Calculated properties

Gd2Al [Pnma] by r²SCAN → ρ_calc 6.99 g/cm3, formation energy ΔE_cp relative to the most competing phases 40 meV/atom, cohesive energy (E_coh) 4.18 eV atom⁻¹, density of states at the Fermi level 0.77 per eV per atom; vs expt.: density = 7.116 g/cm³ (X-ray density)